Calculations on a (110)-oriented surface of TiTaO4 (space group I41md) (4.7 Å slab) with PW91 yield a work function φ of 4.28 eV. With PBE+D3(BJ), we obtain for a sheet of TiSnSe4 (space group C2/m) (1 layer) a cleavage energy Ecl of 0.41 J/m2.